First-principles data

amorphous HfO2 between W(110) electrodes with 6.2 more O per nm², Hf atom (bonded to 6 O at 2.04 to 2.43 Å; 3.2 Å into the amorphous HfO2 from the electrode's outer plane) in a stack
functional: LAK ΔSCF on r2SCAN geometries
remark: atoms' shifts narrowly missed their lab check; one small model of the interface; the stack has a lower, rebuilt form; a final state screened by an electron from the metal, up to 1 eV under the poorly screened one; the oxide's binding energies are probably too high
difference of the Hf 4f binding energy from that of gaseous HfF4 (the solid's counted from the Fermi level, and the gas's from the vacuum level): -8.14 eV

amorphous HfO₂ film with TiN(001) top and bottom electrodes and 5.2 × 10¹⁴ cm⁻² of extra oxygen, Hf atom (bonded to 7 O at 2.02 to 2.54 Å; 3.4 Å into the amorphous HfO2 from the electrode's outer plane) in a stack
functional: LAK ΔSCF on r2SCAN geometries
remark: atoms' shifts narrowly missed their lab check; one small model of the interface; the stack has a lower, rebuilt form; the oxide's binding energies are probably too high
difference of the Hf 4f binding energy from that of gaseous HfF4 (the solid's counted from the Fermi level, and the gas's from the vacuum level): -8.57 eV

monoclinic HfO2(010) between Mo(110) electrodes with 5.6 more O per nm², Hf atom (bonded to 6 O at 2.05 to 2.20 Å and 1 Mo at 3.52 Å; 2.7 Å into the monoclinic HfO2(010) from the electrode's outer plane) in a stack
functional: r2SCAN ΔSCF
remark: atoms' shifts narrowly missed their lab check; one small model of the interface; a final state screened by an electron from the metal, up to 1 eV under the poorly screened one; the oxide's binding energies are probably too high
difference of the Hf 4f binding energy from that of gaseous HfF4 (the solid's counted from the Fermi level, and the gas's from the vacuum level): -8.85 eV

amorphous HfO2 between Pt(111) electrodes, Hf atom (bonded to 4 O at 1.94 to 2.14 Å and 1 Pt at 2.63 Å; 2.3 Å into the amorphous HfO2 from the electrode's outer plane) in a stack
functional: PBEsol ΔSCF on r2SCAN geometries
remark: atoms' shifts narrowly missed their lab check; one small model of the interface; the stack has a lower, rebuilt form; the oxide's binding energies are probably too high
difference of the Hf 4f binding energy from that of gaseous HfF4 (the solid's counted from the Fermi level, and the gas's from the vacuum level): -9.78 eV

orthorhombic Hf₀.₅Zr₀.₅O₂ sandwiched between W(001) electrodes with 6.0 additional O atoms/nm², Hf atom (bonded to 7 O at 2.09 to 2.27 Å; 2.3 Å from the defect's centre; 2.8 Å into the orthorhombic Hf0.5Zr0.5O2 from the electrode's outer plane that the polarization points away from) at an O vacancy (3.9 Å into the orthorhombic Hf0.5Zr0.5O2 from the electrode's outer plane that the polarization points away from) in a stack
functional: PBEsol ΔSCF on r2SCAN geometries
remark: atoms' shifts narrowly missed their lab check; one small model of the interface; the stack has a lower, rebuilt form; includes a wider rearrangement of the stack; a final state screened by an electron from the metal, up to 1 eV under the poorly screened one; the oxide's binding energies are probably too high
difference of the Hf 4f binding energy from that of gaseous HfF4 (the solid's counted from the Fermi level, and the gas's from the vacuum level): -8.62 eV

amorphous HfO2 on monolayer WS2, mean line of the regular Hf atoms inside the amorphous HfO2 in a stack
functional: r2SCAN ΔSCF on HSE06+D3(BJ) geometries
remark: one small model of the interface
difference of the Hf 4f binding energy from that of gaseous HfF4 (the solid's counted from the valence band maximum of monolayer WS2, and the gas's from the vacuum level): -10.00 eV

aluminum-doped HfO₂/SiO₂ on (001) silicon, mean line of the regular Hf atoms inside the amorphous HfO2 in a stack
functional: r2SCAN ΔSCF on HSE06 geometries
remark: one small model of the interface
difference of the Hf 4f binding energy from that of gaseous HfF4 (the solid's counted from the valence band maximum of Si, and the gas's from the vacuum level): -7.69 eV

amorphous HfO₂ film between (0001)-oriented ruthenium electrodes, mean line of the regular Hf atoms 3 to 5.5 Å from the metal in the amorphous HfO2 in a stack
functional: PBEsol ΔSCF on r2SCAN geometries
remark: one small model of the interface; the stack has a lower, rebuilt form; the oxide's binding energies are probably too high
difference of the Hf 4f binding energy from that of gaseous HfF4 (the solid's counted from the Fermi level, and the gas's from the vacuum level): -8.83 eV

amorphous HfO2 between Ti3AlC(001) electrodes, Hf atom (bonded to 5 O at 1.99 to 2.19 Å and 1 Al at 3.22 Å; 2.4 Å into the amorphous HfO2 from the electrode's outer plane) in a stack
functional: PBEsol ΔSCF on r2SCAN geometries
remark: atoms' shifts narrowly missed their lab check; one small model of the interface; the stack's own moments are left out; a final state screened by an electron from the metal, up to 1 eV under the poorly screened one; the oxide's binding energies are probably too high
difference of the Hf 4f binding energy from that of gaseous HfF4 (the solid's counted from the Fermi level, and the gas's from the vacuum level): -8.89 eV